formula  case  method  remark  result
H-terminated Si(100)-(2×1) (one H per dimer atom)  etch step (*Si)2(*SiH)Si• + COF2(g) → (*Si)2(*SiH)SiF + COF(g) (the dangling bond taking F from COF2), 1.18 nm² surface cell  RPBE//r2SCAN+rVV10  r2SCAN+rVV10 missed its lab check on barriers; semilocal DFT tends to lower or remove radicals' barriers  activation energy Ea with respect to the adsorbed reactant state 0.99 eV; transition-state energy relative to the separated reactants 1.15 eV; activation energy of the reverse reaction starting from the adsorbed products 1.45 eV; overall energy barrier (largest increase from any state to a subsequent one, including desorption) 1.15 eV
amorphous SiO2 with a surface OH density of 4.1 nm⁻²  reaction O-H* + O-B(OiPr)2* → (O)2B(OiPr)* + iPrOH (later ligand exchange; following O-H* + B(OiPr)3 → O-B(OiPr)2* + iPrOH; the grafted B is bonded to one O of the surface), 1.45 nm² supercell  rev-vdW-DF2//r2SCAN+rVV10  r2SCAN+rVV10 missed its lab check on barriers; one patch of a glass that a learned potential made  reaction barrier 0.87 eV; reverse barrier height measured from the adsorbed product state 0.26 eV; overall energy barrier including desorption (largest rise from any state to a subsequent one) 1.03 eV
(111) surface of germanium with every outermost atom terminated by a single hydrogen atom  etch step (*Ge)SiHF2 + HF(g) + H2O(g) → *GeH + H2O(g) + SiHF3(g) (HF breaking the last Si-Ge back bond, with H2O as the proton's relay), 1.25 nm² surface cell  RPBE//r2SCAN+rVV10  r2SCAN+rVV10 missed its lab check on barriers; a lower path may exist; other bonds change too  activation energy Ea with respect to the adsorbed reactant state 1.18 eV; transition-state energy relative to the separated reactants 1.06 eV; activation energy of the reverse reaction starting from the adsorbed products 2.27 eV
β-Si3N4(0001) with 6.0 NH2 and 6.0 NH per nm²  reaction N-H* + Si(OMe)4 → N-Si(OMe)3* + MeOH (first ligand exchange), 1.50 nm² cell  RPBE//r2SCAN+rVV10  r2SCAN+rVV10 missed its lab check on barriers; a higher saddle may lie on the way  reaction barrier with respect to the adsorbed initial state 1.65 eV; transition-state energy relative to the separated reactants 1.90 eV; reverse barrier height measured from the adsorbed product state 0.77 eV; overall energy barrier including desorption (largest rise from any state to a subsequent one) 1.90 eV